Simulation summary

Within PBEsol ΔSCF on r²SCAN+rVV10 geometries, an F atom (in ClF2; bonded to Cl; F-Cl 1.77 Å) of reacted ClF3 (split into ClF2HO (with OH from the slab, with no bond to the surface) and F (on Si)) on (101) face of alpha-cristobalite SiO2 carrying 4.9 hydroxyls per square nanometre as single silanols (areal coverage of 0.61 per square nanometer) (remark: its lab check passed, but had no case like this; other products may be lower) is found to have an EB(F 1s) (adsorbate-free surface E_vac = 0, calibrated to one experimental line) of 689.87 eV.